RPBE//r2SCAN+rVV10 run on initially bare AlN(10-10), after adsorbing 6.5 Cl per nm², 0.93 nm² cell (remark: a rebuilt layer, which a real surface needn't reach) finished: modification-induced vacuum level shift, measured against the potential deep inside the slab = 1.64 eV
RPBE//r2SCAN+rVV10 run on fluorinated bixbyite In2O3(111), with 3.4 bridging F per nm², after replacing 2.3 O per nm² by 2 F each, 1.78 nm² cell (remark: a rebuilt layer, which a real surface needn't reach) finished: modification-induced vacuum level shift, measured against the potential deep inside the slab = 0.31 eV
HSE06//r2SCAN+rVV10 run on initially clean monoclinic HfO2(-111) with 10.7 HBr per nm² adsorbed, periodic surface cell, 1.31 nm² in area (remark: a rebuilt layer, which a real surface needn't reach) finished: modification-induced vacuum level shift, measured against the potential deep inside the slab = 1.35 eV
RPBE//r2SCAN+rVV10 run on (010) surface of β-Ga2O3, hydroxylated with 5.8 terminal and 5.8 bridging OH groups per nm², following adsorption of 5.8 HCl per nm², periodic surface cell, 1.37 nm² in area (remark: a rebuilt layer, which a real surface needn't reach) finished: modification-induced vacuum level shift, measured against the potential deep inside the slab = 0.33 eV
RPBE//r2SCAN+rVV10 run on reorganized amorphous SiO2 surface with F after removal of 4.1 O/nm² and addition of 2 F in place of each, periodic surface cell, 1.45 nm² in area (remark: a rebuilt layer, which a real surface needn't reach; one patch of a glass that a learned potential made) finished: modification-induced vacuum level shift, measured against the potential deep inside the slab = 0.10 eV
rev-vdW-DF2//r2SCAN+rVV10 run on monolayer MoS2, after adsorbing 1.4 H per nm², 1.40 nm² cell finished: modification-induced vacuum level shift, measured against the potential deep inside the slab = -0.30 eV
HSE06//r2SCAN+rVV10 run on H-passivated Si(110) slab, one H per top Si atom, with 9.6 H per square nanometre adsorbed on it, periodic surface cell, 1.25 nm² in area (remark: a rebuilt layer, which a real surface needn't reach; r2SCAN+rVV10 missed its lab check on level shifts) finished: modification-induced vacuum level shift, measured against the potential deep inside the slab = 0.07 eV
RPBE//r2SCAN+rVV10 run on InP(110) (initially clean) + 0.7 HBr(ads) per nm², periodic surface cell, 1.47 nm² in area (remark: r2SCAN+rVV10 missed its lab check on level shifts) finished: modification-induced vacuum level shift, measured against the potential deep inside the slab = 0.29 eV
HSE06//r2SCAN+rVV10 run on rearranged OH-bearing amorphous Al2O3 surface at an adsorbed HCl coverage of 0.9 nm⁻², periodic surface cell, 1.11 nm² in area (remark: a rebuilt layer, which a real surface needn't reach; one patch of a glass that a learned potential made) finished: modification-induced vacuum level shift, measured against the potential deep inside the slab = 0.96 eV
RPBE//r2SCAN+rVV10 run on Si3N4(10-10) (β phase, clean surface + 3.0 adsorbed HCl per nm²), periodic surface cell, 1.32 nm² in area (remark: a rebuilt layer, which a real surface needn't reach) finished: modification-induced vacuum level shift, measured against the potential deep inside the slab = -0.37 eV
r2SCAN+rVV10 run on Ge(111), H-capped at every top Ge atom, with I in place of 4.8 H per nm², periodic surface cell, 1.25 nm² in area (remark: this method missed its lab check on level shifts) finished: modification-induced vacuum level shift, measured against the potential deep inside the slab = 0.76 eV
r2SCAN+rVV10 run on hydroxylated anatase TiO2(001) with 4.7 terminal OH/nm² after adsorption of 1.6 HF/nm², periodic surface cell, 1.28 nm² in area (remark: a rebuilt layer, which a real surface needn't reach) finished: modification-induced vacuum level shift, measured against the potential deep inside the slab = -0.35 eV